Simulation summary

According to HSE06 hybrid DFT, an interstitial Ta atom (Ta<sub>i</sub>) in InAl<sub>3</sub>P<sub>4</sub> in P-43m, cubic (an ordered alloy) (remark: a lower state may be missing; spin-orbit coupling matters here, and is left out; less sure for a partly filled d or f shell; the host's gap may be too narrow; this method missed its lab check) has a double donor level (2+/+) above E<sub>v</sub> of 1.27 eV, a double donor level (2+/+) below E<sub>c</sub> of 1.13 eV, a donor level (+/0) above E<sub>v</sub> of 1.82 eV and a donor ionization energy (+/0) of 0.58 eV.

According to G₀W₀@r²SCAN + r²SCAN relaxation energies, a substitutional Cd impurity at the Si site (Cd<sub>Si</sub>) in zircon-type ZrSiO<sub>4</sub> (remark: the host's gap may be too narrow; not converged with the cell's size; not checked against measurements) has a double acceptor level (−/2−) above E<sub>v</sub> of 2.09 eV.

At the HSE06 hybrid DFT level, Ir on Zn's site in Zn4SeS3 in P-43m (an ordered alloy) (remark: spin-orbit coupling matters here, and is left out; less sure for a partly filled d or f shell; a charge may not be stable; the host's gap may be too narrow) shows a double donor level (2+/+) above E<sub>v</sub> of 0.30 eV, a double donor level (2+/+) below E<sub>c</sub> of 2.74 eV, a double acceptor level (−/2−) above E<sub>v</sub> of 2.96 eV and a double acceptor level (−/2−) below E<sub>c</sub> of 0.08 eV.

At the HSE06 on r²SCAN geometries level, an extra Co atom in amorphous Y2Si2O7 (mean over cells' lowest sites) (remark: not checked against measurements; a learned potential made the glass) shows a triple donor level (3+/2+) above E<sub>v</sub> of 0.77 eV, a double donor level (2+/+) above E<sub>v</sub> of 3.80 eV and a transition level (+/−) above E<sub>v</sub> of 4.51 eV.

According to r²SCAN with HSE06 band edges, an interstitial Cr atom (Cr<sub>i</sub>) in zinc-blende ZnS in F-43m, cubic (remark: a lower state may be missing; less sure for a partly filled d or f shell; the host's gap may be too narrow) has a double donor level (2+/+) above E<sub>v</sub> of 0.92 eV, a double donor level (2+/+) below E<sub>c</sub> of 2.46 eV, a donor level (+/0) above E<sub>v</sub> of 3.23 eV and a donor ionization energy (+/0) of 0.14 eV.

According to HISS, vanadium (V, which isn't a vacancy) on Hf's site in HfSiO4 in I41/amd (net spin 2 μB at charge -1 and 3 μB at charge -2) (remark: this method missed its lab check) has a double acceptor level (−/2−) above E<sub>v</sub> of 5.63 eV and a double acceptor level (−/2−) below E<sub>c</sub> of 2.58 eV.

According to HSE06 hybrid DFT, Ga on Zr's site next to a vacancy of O in monoclinic ZrO2 in P21/c (in its lowest form at each charge) (remark: not checked against measurements) has a double donor level (2+/+) above E<sub>v</sub> of 0.48 eV, a dε(+2/+1)/dP, referenced to the VBM of -11 meV/GPa and a d[E<sub>C</sub> − ε(+2/+1)]/dP of 8 meV/GPa.

At the r²SCAN with HSE06 band edges level, interstitial Au in YAG (Y3Al5O12) in Ia-3d (remark: a lower state may be missing; spin-orbit coupling matters here, and is left out; less sure for a partly filled d or f shell; an unsure finite-size correction; the host's gap may be too narrow) shows a transition level (3+/+) above E<sub>v</sub> of 1.65 eV and a transition level (3+/+) below E<sub>c</sub> of 4.60 eV.

According to HSE06 hybrid DFT, P on C's site next to Ti on Si's site in 4H-SiC in P63mc (on the quasi-cubic site of C and the quasi-cubic site of Si, net spin 0 μB at charge +1 and 1 μB at charge 0) has a donor level (+/0) above E<sub>v</sub> of 2.34 eV and a donor ionization energy (+/0) of 0.80 eV.

According to DD-RSH-CAM, a substitutional Pd impurity at the La site (Pd<sub>La</sub>) in rhombohedral LAO (remark: less sure for a partly filled d or f shell; r2SCAN misplaces the host's 4f levels; the host's gap may be too wide) has a triple acceptor level (2−/3−) above E<sub>v</sub> of 4.83 eV and a triple acceptor level (2−/3−) below E<sub>c</sub> of 1.58 eV.

According to G₀W₀@r²SCAN + r²SCAN relaxation energies, an interstitial Pd atom (Pd<sub>i</sub>) in InAlP<sub>2</sub> in P-4m2, tetragonal (remark: a lower state may be missing; less sure for a partly filled d or f shell; not converged with the cell's size; not checked against measurements) has a donor level (+/0) above E<sub>v</sub> of 0.20 eV.

According to HSE06 hybrid DFT, substitutional N on the O site in amorphous In-Ga-O (In:Ga = 1:5) (mean over sites) (remark: a learned potential made the glass; not checked against measurements, and a related check on crystals missed) has a transition level (+/−) above E<sub>v</sub> of 1.94 eV.

According to r2SCAN meta-GGA, In on Hf's site next to Nb on Hf's site in monoclinic HfO2 in P21/c (net spin 1 μB at charge -1 and 2 μB at charge -2, in a metastable form at charge -1) (remark: the pair isn't bound at some charges; this method missed its lab check) has a double acceptor level (−/2−) above E<sub>v</sub> of 4.00 eV and a double acceptor level (−/2−) below E<sub>c</sub> of 0.59 eV.

According to DD-r²SCAN, a substitutional Si impurity at the Al site neighboring a substitutional La impurity at the Al site (Si<sub>Al</sub>–La<sub>Al</sub>) in sapphire (aluminum oxide) (in its lowest form at each charge) (remark: its two charges lie on unlike sites or axes; not checked against measurements) has a transition level (+/−) above E<sub>v</sub> of 8.31 eV, a dε(+1/-1)/dP, referenced to the VBM of 41 meV/GPa and a d[E<sub>C</sub> − ε(+1/-1)]/dP of 9 meV/GPa.

According to HSE06 hybrid DFT, W adsorbed on free-standing single-layer 2H-WSe<sub>2</sub> with 2% biaxial compressive strain (remark: the same atoms are lower as another defect; such values missed their lab check) has a donor level (+/0) above E<sub>v</sub> of 0.58 eV, a donor ionization energy (+/0) of 1.57 eV, an ε(+1/0) − E<sub>vac</sub> of -4.82 eV, an acceptor ionization energy (0/−) of 2.32 eV, an acceptor level (0/−) below E<sub>c</sub> of -0.17 eV and an ε(0/-1) − E<sub>vac</sub> of -3.08 eV.

At the G₀W₀@r²SCAN + r²SCAN relaxation energies level, a substitutional Rh impurity at the Al site (Rh<sub>Al</sub>) in YAl<sub>3</sub>N<sub>4</sub> in Cm, monoclinic (an ordered alloy, on the 2a site with 4 N neighbours at a mean 1.95 Å) (remark: less sure for a partly filled d or f shell; the host's gap may be too narrow; not converged with the cell's size; not checked against measurements) shows a double donor level (2+/+) above E<sub>v</sub> of 0.70 eV.

At the r2SCAN meta-GGA level, an interstitial Ni atom neighboring Se at a substitutional site (Ni<sub>i</sub>–Se<sub>Si</sub>) in silicon-I (in its lowest form at each charge) shows a donor level (+/0) above E<sub>v</sub> of 0.42 eV, a dε(+1/0)/dP, referenced to the VBM of -21 meV/GPa and a d[E<sub>C</sub> − ε(+1/0)]/dP of 3 meV/GPa.

According to r²SCAN+rVV10, an adatom of Au on free-standing monolayer BiOCl (remark: depends on the cell's size; the same atoms are lower as another defect; one charge is never the lowest in HSE06 (negative U); such values missed their lab check) has an acceptor ionization energy (0/−) of 2.37 eV, an acceptor level (0/−) below E<sub>c</sub> of 0.82 eV and an ε(0/-1) − E<sub>vac</sub> of -5.34 eV.

At the r²SCAN+rVV10+SOC level, a vacancy of Mo beside O on Se's site in free-standing monolayer 2H-MoSe2 (remark: such values missed their lab check) shows a double acceptor level (−/2−) above E<sub>v</sub> of 1.67 eV, a double acceptor level (−/2−) below E<sub>c</sub> of -0.21 eV and an ε(-1/-2) − E<sub>vac</sub> of -3.81 eV.

At the DD-RSH-CAM + a hydrogenic model with r²SCAN's band mass level, a substitutional Be impurity at the Sb site (Be<sub>Sb</sub>) in rhombohedral antimony(III) telluride (remark: an unsure finite-size correction; spin-orbit coupling matters here, and is left out; this method missed its lab check) shows an acceptor ionization energy (0/−) of 0.00 eV and an acceptor level (0/−) below E<sub>c</sub> of 0.28 eV.

According to r²SCAN+rVV10 with HSE06 band edges, a substitutional H impurity at the Sb site (H<sub>Sb</sub>) in Al<sub>4</sub>Sb<sub>3</sub>As in P-43m, cubic (an ordered alloy) (remark: spin-orbit coupling matters here, and is left out; a charge may not be stable) has an acceptor ionization energy (0/−) of 1.24 eV, an acceptor level (0/−) below E<sub>c</sub> of 0.18 eV, a double acceptor level (−/2−) above E<sub>v</sub> of 1.25 eV and a double acceptor level (−/2−) below E<sub>c</sub> of 0.18 eV.

According to r²SCAN+rVV10 with HSE06 band edges, Au on Mo's site in alpha-MoO3 in Pnma (remark: spin-orbit coupling matters here, and is left out; less sure for a partly filled d or f shell; a charge may not be stable; an unsure finite-size correction; the carriers may be the host's own; the host's gap is unsure) has a transition level (4−/5−) above E<sub>v</sub> of 3.18 eV and a transition level (4−/5−) below E<sub>c</sub> of 0.06 eV.

At the r²SCAN with HSE06 band edges level, an interstitial Ni atom (Ni<sub>i</sub>) in silicon carbodiimide nitride (Si<sub>2</sub>CN<sub>4</sub>) in Aea2, orthorhombic (remark: a lower state may be missing; less sure for a partly filled d or f shell; an unsure finite-size correction; the host's gap may be too narrow) shows a double donor level (2+/+) above E<sub>v</sub> of 1.45 eV and a double donor level (2+/+) below E<sub>c</sub> of 4.32 eV.

At the r²SCAN with HSE06 band edges level, a substitutional Si impurity at the O site (Si<sub>O</sub>) in rhombohedral BTO in R3m, rhombohedral (remark: an unsure finite-size correction; the host's gap is unsure) shows a transition level (6+/4+) above E<sub>v</sub> of 2.55 eV and a transition level (6+/4+) below E<sub>c</sub> of 1.41 eV.

According to HSE06 hybrid DFT, a substitutional K impurity at the Mg site (K<sub>Mg</sub>) in magnesium aluminate spinel (remark: a charge may not be stable; the host's gap may be too narrow; not checked against measurements) has a triple donor level (3+/2+) above E<sub>v</sub> of 0.03 eV and a triple donor level (3+/2+) below E<sub>c</sub> of 7.15 eV.

According to G₀W₀@r²SCAN + r²SCAN+rVV10 relaxation energies, a substitutional Ru impurity at the Cd site (Ru<sub>Cd</sub>) in zinc-blende cadmium telluride (remark: spin-orbit coupling matters here, and is left out; less sure for a partly filled d or f shell; not converged with the cell's size; not checked against measurements) has a double donor level (2+/+) above E<sub>v</sub> of 0.52 eV.

At the r2SCAN meta-GGA level, a substitutional Co impurity at the In site (Co<sub>In</sub>) in cubic indium(III) oxide (on the In site with 6 O neighbours at a mean 2.18 Å, net spin 1 μB at charge +1 and 2 μB at charge 0, in a metastable form at charge 0) (remark: a lower electronic state was found; this method missed its lab check) shows a donor level (+/0) above E<sub>v</sub> of 1.17 eV and a donor ionization energy (+/0) of 0.50 eV.

At the G₀W₀@r²SCAN + r²SCAN relaxation energies level, a substitutional P impurity at the Zn site (P<sub>Zn</sub>) in MgZn<sub>3</sub>Se<sub>4</sub> in P-43m, cubic (an ordered alloy) (remark: a charge may not be stable; the host's gap may be too narrow; not converged with the cell's size; not checked against measurements) shows a double donor level (2+/+) above E<sub>v</sub> of 0.66 eV.

According to HSE06 hybrid DFT, S on As's site next to a vacancy of In in CuAu-I ordered InGaAs2 in P-4m2 (an ordered alloy, in its lowest form at each charge) (remark: the spin is unsure; not checked against measurements) has an acceptor ionization energy (0/−) of 0.17 eV, a dε(0/-1)/dP, referenced to the VBM of -38 meV/GPa and a d[E<sub>C</sub> − ε(0/-1)]/dP of 142 meV/GPa.

According to DD-RSH-CAM, a substitutional Zr impurity at the Ga site (Zr<sub>Ga</sub>) in GaAlSb<sub>2</sub> in P-4m2, tetragonal (an ordered alloy) (remark: spin-orbit coupling matters here, and is left out; less sure for a partly filled d or f shell; this method missed its lab check) has a donor level (+/0) above E<sub>v</sub> of 0.60 eV and a donor ionization energy (+/0) of 0.56 eV.

At the r²SCAN with HSE06 band edges level, an interstitial Ag atom (Ag<sub>i</sub>) in rhombohedral lithium niobate in R3c, rhombohedral (remark: a lower state may be missing; less sure for a partly filled d or f shell; a charge may not be stable; the host's gap is unsure; the guest may have taken a host atom's site) shows a triple donor level (3+/2+) above E<sub>v</sub> of 1.75 eV, a triple donor level (3+/2+) below E<sub>c</sub> of 3.28 eV, a double donor level (2+/+) above E<sub>v</sub> of 1.94 eV and a double donor level (2+/+) below E<sub>c</sub> of 3.10 eV.

At the rev-vdW-DF2 level, OH on Se's site in free-standing monolayer GeSe (puckered) (remark: such values missed their lab check) shows a transition level (+/−) above E<sub>v</sub> of 0.49 eV, a transition level (+/−) below E<sub>c</sub> of 0.70 eV and an ε(+1/-1) − E<sub>vac</sub> of -4.22 eV.